DFT results

(411)-oriented brownmillerite-type Ca2Al2O5 surface / r²SCAN (remark: may be polar) / surface energy γ 1.66 J/m²
ScAl3N4 (Cm), (31-3) surface / r²SCAN / surface energy γ 1.93 J/m²
(103)-oriented Y2ZrN surface (Immm, No. 71) / r²SCAN+rVV10 / surface energy γ 1.39 J/m²
(121)-oriented ZrCoNi surface (Imma, No. 74) / r²SCAN / surface energy γ 2.22 J/m²
AgBiS2 (Pnma), (101) surface / r²SCAN+rVV10 / surface energy γ 0.48 J/m²
(010)-oriented Mg7ZnSb8F40 surface (P1, No. 1) / r²SCAN / surface energy γ 0.32 J/m²
(010)-oriented HfTi3O8 surface (P-1, No. 2) / r²SCAN / surface energy γ 0.95 J/m²
(10-14)-oriented Sr9Ca17ZnO27 surface (R3m, No. 160) / r²SCAN / surface energy γ 1.21 J/m²
(100)-oriented CaV2O6 surface (C2/m, No. 12) / r²SCAN / surface energy γ 0.64 J/m²
(20-21)-oriented SrRh6As4 surface (P-6m2, No. 187) / r²SCAN / surface energy γ 1.14 J/m²
monticellite (CaMgSiO4), (100) surface plane / r²SCAN / surface energy γ 1.17 J/m²
(100)-oriented FeVTe2 surface (P21/c, No. 14) / r²SCAN / surface energy γ 0.04 J/m²